Computed values

pristine GaAs(110), etch step *GaBr + Br2(g) → *GaBr-Br + Br (on 1 As), where Br is shared with Ga (Br2 splitting its Br-Br bond; once the site has reacted with 1 Br2), 1.35 nm² cell
functional: HSE06-D3(BJ)//r2SCAN+rVV10
remark: not checked against measurements; a barrierless path may exist; a higher saddle may lie on the way; a lower path may exist; the molecule first splits at other atoms; the saddle covers only a later part of the step; the saddle covers only part of the step
reverse barrier: 0.17 eV

the gas-phase dissociative electron attachment e⁻ + NiCl2(SMe2) → NiCl2⁻ + Me2S
functional: CCSD(T)//ωB97X-D3(BJ)
remark: not checked against measurements
thermochemical threshold energy at 0 K: -1.92 eV

aqueous-phase scission of the aluminum–arsenic bond in AlCl2(H2O)-AsH2 (a molecular model for AlAs) by HCl, 3 further explicit waters, etchant at 1 mol/L, its parts already together, a path on which the metal first binds the new group
functional: r2SCAN-D4/SMD//B3LYP-D4
remark: this method missed its lab check; the metal has fewer neighbors than in many solids, so may react far more easily than its film; the metal may hold too few waters; ωB97M-V's barriers on metals are below measured ones
Gibbs energy barrier at 25 °C (largest rise from the reactants or any minimum reached first): 49.6 kJ/mol
log10 of the Eyring rate per bond in s⁻¹ (25 °C, 1 mol/L of preassociated etchant): 4.1

monoclinic HfO2 (P21/c), La on Hf's site next to Ta on Hf's site, charge +1, spin 1/2, about C1 symmetry, nucleus: Hf with 7 O at 2.03 to 2.28 Å, 3.89 Å from the atom with the most spin
functional: r2SCAN on HSE06 geometries
net spin on the atom (in its Voronoi cell): 0.004 electrons

amorphous indium gallium zinc oxide with an atomic ratio of In:Ga:Zn = 2:3:1, Ga atom (bonded to 5 O; 3.84 Å from the defect) at interstitial H (charge +1; as a hydroxyl; nearest metals Ga at 2.4 Å, Ga at 2.7 Å, Ga at 2.7 Å, Ga at 3.4 Å and In at 3.5 Å)
functional: HSE06 on r2SCAN geometries
remark: such values missed their lab check; a learned potential made the glass
quadrupole coupling C_Q of ⁷¹Ga: -36.9 MHz

C on Si's site with added F near the interface of nitrided SiO2 on the polar faces of 4H-SiC, 5.8 Å into the 4H-SiC from interface 1, the Si face, (0001), of 4H-SiC against nitrided SiO2
functional: HISS
remark: one site in one model; a metastable level in HSE06; the same calculation in HSE06 missed its lab check
transition level above valence band of 4H-SiC (+1/0): 2.29 eV
transition level above valence band of 4H-SiC (0/-1): 2.03 eV

ZrO2 (polar orthorhombic, No. 29) doped with Ca and W on 3.12% and 3.12% of the cation sites respectively, stress-free, one quasi-random Zr30CaWO64 cell
functional: LDA
remark: not checked against measurements
lattice constant a: 5.214 Å
lattice constant b: 5.019 Å
lattice constant c: 5.036 Å

monoclinic zirconium dioxide (P2_1/c, No. 14), As_O defect, on the O site with 3 Zr neighbours at a mean 2.09 Å, net spin 0 μB at charge +7 and 1 μB at charge +6
functional: r2SCAN
remark: it has rearranged away from the named sites; one charge is never the lowest (negative U); an unsure charge correction; the carrier changes its orbital on the way; such barriers missed their lab check, and real ones can be far lower
Marcus capture barrier (electron capture at charge +7): 0.08 eV

wurtzite aluminum nitride (P6_3mc, No. 186), Ga_Al–B_Al pair, charge +1, spin 1/2, about C1 symmetry, nucleus: N with 3 Al at 1.88 to 1.90 Å, with the most spin
functional: DD-PBE0 on HSE06 geometries
isotropic ¹⁴N hyperfine coupling a: 24.0 MHz
axial ¹⁴N hyperfine coupling b (A∥ = a + 2b): 36.9 MHz
quadrupole coupling eQVzz/h of ¹⁴N: 5.87 MHz
net spin on the atom (in its Voronoi cell): 0.812 electrons

GaN (P63mc) with Sb on 6.25% of the N sites (2.7×10²¹ cm⁻³), periodic array of neutral dopants, at the undoped r2SCAN lattice, no spin-orbit coupling
functional: TASK on r2SCAN geometries
remark: not checked against measurements; the valence band edge is ill-defined
theoretical mean energy of the Sb p level in the gap (above the valence band edge): 0.42 eV
theoretical bottom of the Sb p level in the gap (above the valence band edge): -0.59 eV
theoretical top of the Sb p level in the gap (above the valence band edge): 0.93 eV
filling of the Sb p level in the gap: 100 %
share on Sb of the Sb p level in the gap: 37 %

amorphous indium gallium zinc oxide with an atomic ratio of In:Ga:Zn = 2:1:1, O atom (bonded to 3 In; 3.67 Å from the defect) at two interstitial H from a split H2 (charge 0; as one H on metal and a hydroxyl; the metals nearest to either H are In at 1.7 Å, Zn at 2.5 Å, Ga at 2.6 Å, In at 2.6 Å and Ga at 3.0 Å)
functional: r2SCAN
remark: such values missed their lab check; a learned potential made the glass; the structure isn't a minimum in HSE06
quadrupole coupling C_Q of ¹⁷O: 5.70 MHz
field-gradient asymmetry η: 0.42

wurtzite GaN (P63mc), Cd on Ga's site next to interstitial F, charge -1, spin 1/2, about C1 symmetry, nucleus: N with 4 Ga at 1.94 to 1.96 Å, 2.78 Å from the atom with the most spin
functional: r2SCAN on HSE06 geometries
remark: in a test radical the isotropic part was over 25% off the all-electron value
isotropic ¹⁴N hyperfine coupling a: 13.0 MHz
axial ¹⁴N hyperfine coupling b (A∥ = a + 2b): 5.09 MHz

a P vacancy near the interface of pseudomorphic In0.5Ga0.5As on InP(001), 2.3 Å into the InP from interface 1
functional: TASK
remark: one site in one model; one charge is only metastable; the same calculation in HSE06 missed its lab check
transition level above valence band of In0.5Ga0.5As (+3/+2): -0.23 eV
transition level above valence band of In0.5Ga0.5As (+3/+1): -0.50 eV
transition level above valence band of In0.5Ga0.5As (+2/+1): -0.76 eV

wurtzite Al0.67Sc0.33N with C on 4.17% of the anion sites and O on 4.17% of the anion sites, stress-free, one quasi-random Al32Sc16C2N44O2 cell, lowest unconstrained path found for polarization reversal in 48 formula units
functional: PBEsol
remark: not checked against measurements
switching barrier: 61.8 meV per formula unit

CuAu-type InGaAs2, V_As–Sn_In pair, In and Ga in alternate (001) planes (the real alloy is mostly random), charge 0, atom: In with 3 As at 2.71 to 2.93 Å, 1 Ga at 2.90 Å and 1 Sn at 3.23 Å, 1.8 Å from the defect
functional: r2SCAN ΔSCF
remark: such values missed their lab check, which had only other elements; one k-point can split like atoms by about 0.3 eV
core-level In 3d binding-energy shift (relative to the perfect crystal): -0.10 eV
initial-state part of the In 3d shift (relative to the perfect crystal): 0.04 eV
final-state (screening) part of the In 3d shift (relative to the perfect crystal): -0.14 eV

a 3-atom Sn cluster on Si(100)-(2×1), with one H on each dimer atom, lowest form found, unreacted with the surface
functional: r2SCAN+rVV10
remark: this method missed its lab check; the intact adatom is only metastable; rests on an intact structure that is metastable against reacting with the surface; the heaped form may be barely stable, or a saddle
binding energy per atom against isolated adatoms (positive if bound): 1.10 eV
energy to detach one atom as an isolated adatom: 1.51 eV